Calculated properties

RP-type layered perovskite Ca2HfO4, Pbca, epitaxial (001) film, biaxial strain +2%; DD-PBE0 on r²SCAN+rVV10 geometries (remark: not checked against measurements); calculated E_g 6.62 eV
polar Pca2₁ Hf0.5Zr0.5O2 containing Lu on 18.8% of cation sites together with compensating O-site vacancies on 4.69% of O sites, 0 GPa, Hf13Zr13Lu6O61 quasirandom supercell, single configuration; hybrid DFT (HSE06) (remark: not checked against measurements; the polar phase is strongly distorted); calculated E_g (counting any defect levels) 4.95 eV
monoclinic (P21/c) ZrO2 with V on 12.5% of the cation sites and compensating vacancies on 3.12% of the cation sites, stress-free, one quasi-random Zr27V4O64 cell; HSE06 on r²SCAN+rVV10 geometries (remark: not checked against measurements); calculated E_g (counting any defect levels) 3.65 eV
In-doped wurtzite AlN with In on 16.7% of cation sites, (0001) layer biaxially strained by -3%, one Al40In8N48 quasirandom cell, no configurational averaging; DFT (r2SCAN) (remark: the same calculation in HSE06 missed its lab check); calculated E_g (counting any defect levels) 3.49 eV
Ruddlesden-Popper Sr2HfO4, (001) film at -2% biaxial strain, space group Pbca; HSE06 on r²SCAN+rVV10 geometries (remark: not checked against measurements); calculated E_g 5.79 eV
La-doped wurtzite AlN with La on 8.33% of cation sites, Al44La4N48 SQS (one configuration), (0001) film strained biaxially by 0%, homogeneous +P to -P or reverse switching through the layered hexagonal structure; HSE06 on r²SCAN+rVV10 geometries; calculated E_g (at the transition state) 3.70 eV
wurtzite Al0.83Sc0.17N with La on 16.7% of the cation sites, stress-free, one quasi-random Al32Sc8La8N48 cell; HSE06 on r²SCAN+rVV10 geometries (remark: this method missed its lab check); calculated E_g (counting any defect levels) 3.31 eV
Y-doped zinc-blende GaN (33.3% of cations replaced), 0 GPa, Ga32Y16N48 quasirandom supercell, single configuration; DFT (LDA) (remark: the same calculation in HSE06 missed its lab check); calculated E_g (counting any defect levels) 1.92 eV
perovskite-phase BaSnO3, epitaxial (001) film, +1% in-plane biaxial strain, P4/mmm symmetry; DD-PBE0 on r²SCAN+rVV10 geometries (remark: not checked against measurements); calculated E_g 2.66 eV
Hf0.5Zr0.5O2 with the monoclinic P21/c structure and dual cation substitution by Y (6.25%) and Ta (6.25%), film constrained in plane to the (001) net of the polar phase, biaxially strained by 0%, own lowest-energy orientation, alloy modeled by one Hf14Zr14Y2Ta2O64 SQS; r²SCAN+rVV10 (remark: not checked against measurements); calculated E_g (counting any defect levels) 4.12 eV
zirconium-alloyed rutile TiO2 containing 1 Zr in place of Ti per 8 formula units, (110) film, +2% epitaxial strain, Cm phase; r²SCAN+rVV10 (remark: not checked against measurements; for one orientation of the dopants; its symmetry isn't settled); calculated E_g 2.40 eV
hexagonal 4H-NdLuO3, P1, zero stress; HSE06 on r²SCAN+rVV10 geometries (remark: not checked against measurements; the 4H hexagonal cell is probably only metastable; the 4H hexagonal cell is partly reconstructed; the 4H hexagonal cell's phonons weren't tested; 4f levels left out); calculated E_g 5.58 eV
rock salt AlN with Mg on 12.5% of the cation sites and Zr on 12.5% of the cation sites, stress-free, one quasi-random Al36Mg6Zr6N48 cell; HSE06 on r²SCAN+rVV10 geometries (remark: this method missed its lab check); calculated E_g (counting any defect levels) 2.78 eV
wurtzite GaN with Sc on 16.7% of the cation sites, stress-free, one quasi-random Ga40Sc8N48 cell; DFT (r2SCAN) (remark: the same calculation in HSE06 missed its lab check); calculated E_g (counting any defect levels) 2.71 eV
wurtzite AlN with 25% Mg and 25% Ti on the cation sublattice, 0 GPa, Al24Mg12Ti12N48 quasirandom supercell, single configuration; hybrid DFT (HSE06) (remark: this method missed its lab check); calculated E_g (counting any defect levels) 2.63 eV
rock salt Al0.67Sc0.33N with Ge on 12.5% of the cation sites and compensating vacancies on 4.17% of the cation sites, stress-free, one quasi-random Al24Sc16Ge6N48 cell; r²SCAN+rVV10 (remark: the same calculation in HSE06 missed its lab check); calculated E_g (counting any defect levels) 1.80 eV